Formula; Symmetry; Case; Theory; Result
ordered RbCl0.5Br0.5; P4/mmm; biaxial ε∥ = +1.5%, (001) plane; GW (G0W0@PBE); theoretical direct gap Eg,dir 6.514 eV
ordered In0.75Ga0.25Sb; Cm; -; DFT (r2SCAN); volume per atom 33.6 Å³/atom
GaInPAs; P3m1; uniaxial strain ε = -1% along [0001]; HSE06@PBE; theoretical direct gap Eg,dir 0.865 eV
lutetium nickel borocarbide (LuNi2B2C); I4/mmm; -; PET-OMat-S (machine-learned potential); volume per atom 10.5 Å³/atom